Simulation summary

Task: estimate the r2SCAN+rVV10 result for the (011) surface of CuSbS in Pnma.
Answer: work function 4.78 eV

Q: What does r2SCAN give for Ag2HgGeSe2S2 in Pc?
A: The elastic shear modulus is 14 GPa and the modulus of elasticity in tension is 38 GPa.

Task: estimate the r2SCAN result for orthorhombic TbNi4Cu in Cmmm, #65.
Answer: heat of formation -0.28 eV atom⁻¹

Task: estimate the r2SCAN result for γ-copper monobromide.
Answer: elastic shear modulus 12 GPa and modulus of elasticity in tension 32 GPa

Task: estimate the RPA, on RPBE's structures result for the (102) surface of orthorhombic ScZr3C3O in Amm2, #38 (sites: 1).
Answer: H adsorption energy (RPA) -0.22 eV

Task: estimate the DD-r2SCANH with spin-orbit coupling result for AgGaTe2 in I-42d.
Answer: calculated band-gap energy 1.09 eV
As measured, AgGaTe2 (I-42d) has a band gap of 1.32 eV (chalcopyrite, 298 K, direct).

Task: estimate the r2SCAN result for a N interstitial (N_i) in orthorhombic TaCuGa in Cmcm, #63.
Answer: E_bind (single N interstitial) -0.35 eV, ΔV on adding one N atom 9.5 Å^3 and change in total cell magnetisation on addition of one nitrogen atom 0.00 Bohr magnetons

Q: What does r2SCAN give for B20 PtAl in P2_13, #198?
A: The surface energy for the energetically favored orientation and termination is 1.55 J m⁻² and the work function ϕ of the energetically favoured termination of the easiest-to-form crystal face is 4.48 eV.

Q: What does r2SCAN, with HSE06's ε∞ give for orthorhombic Gd2WO6 in P2_12_12_1, #19?
A: The highest zone-centre vibrational frequency including the LO shift is 839 1/cm.

Q: What does r2SCAN+rVV10 give for hexagonal YNi2Ga in P6_3/mmc, #194?
A: The bulk modulus B is 105 GPa.

Task: estimate the r2SCAN+rVV10 result for rhombohedral Ca4IrO6 in R-3c, #167.
Answer: elastic shear modulus 50 GPa and modulus of elasticity in tension 131 GPa

Q: What does r2SCAN+U give for tetragonal WMo2O6 in P4_2/mnm, #136?
A: The elastic shear modulus is 79 GPa and the modulus of elasticity in tension is 210 GPa.

Q: What does r2SCAN give for monoclinic InNb2O6 in C2/m, #12?
A: The heat of formation is -2.51 eV atom⁻¹.

Q: What does r2SCAN give for TiNi4Ga3 in Im-3m?
A: The heat of formation is -0.39 eV atom⁻¹.

Q: What does DD-r2SCANH give for monoclinic Na3ErV2O8 in P2_1/c, #14 (remark: 4f levels left out)?
A: The DD-r2SCANH minimum direct gap minus fundamental gap is 0.06 eV.

Task: estimate the HSE06+D3 result for tetragonal CdZn3S4 in I-42m, #121.
Answer: magnetic moment 0.00 μB per atom

Task: estimate the r2SCAN result for the (10-10) surface of trigonal Ni15ZnSi24 in P3m1, #156 (ISPIN = 1).
Answer: surface energy γ 1.53 J m⁻²

Q: What does r2SCANh give for triclinic Be8Cd8Ge16SbP31 in P1, #1?
A: The calculated band gap including spin-orbit coupling is 1.60 eV, the density ρ is 4.17 g/cm3 and the signed distance to the hull of all other phases (positive above) is 56 meV atom⁻¹.

Q: What does r2SCAN with the RPA's correction give for the neutral Te vacancy (V_Te) in cubic Cu3TaTe4 (copper tantalum telluride) in P-43m, #215?
A: The tellurium vacancy energy E_vac with the random-phase approximation (RPA) correction is 3.74 eV.

Q: What does PBEsol give for hexagonal V4GaC3 in P6_3/mmc, #194?
A: The elastic shear modulus is 177 GPa and the modulus of elasticity in tension is 427 GPa.

Task: estimate the G₀W₀@r2SCAN result for γ-Ca2SiO4 in Pnma.
Answer: offset of the lowest direct bandgap above the fundamental bandgap in one-shot GW before excitonic corrections 0.14 eV

Q: What does r2SCAN give for tetragonal CoCu3Al4 in P4/mmm, #123?
A: The atomic volume is 12.5 Å^3/atom.

Task: estimate the r2SCAN+rVV10 result for BiInTe2 in R-3m.
Answer: lowest formation energy of an AB + BA antisite defect pair 0.60 eV

Q: What does r2SCAN give for monoclinic Cu2SnSe2S in Cc, #9 (ISPIN = 1)?
A: The atomic volume is 22.1 Å^3/atom.